Task: estimate the DFT-PBEsol result for the neutral V_Ni defect (14-fold site) in RuPt2Ni2Al5 in P4mm (40-atom cell, μ_i = μ_i(pure element)).
Answer: formation energy 1.35 eV